Computed values

With DFT-HSE06, we obtain for an O vacancy with Mg in place of Hf beside it near the interface of monoclinic HfO2(001) on amorphous SiO2 (at a depth of 0.2 Å in monoclinic HfO₂ from interface 1) (remark: one site in one model; a nearby site is lower; a lower state of another sort isn't counted; this method missed its lab check) a (0/-2) charge transition level above the VBM of monoclinic HfO₂ of 4.02 eV.